Calculated properties

The neutral Hg(i) defect in orthorhombic CdHg4Zn3Te8 (Cmm2) (32-atom simulation cell) was studied in r²SCAN, where its largest shift of a host atom equals 0.322 Å.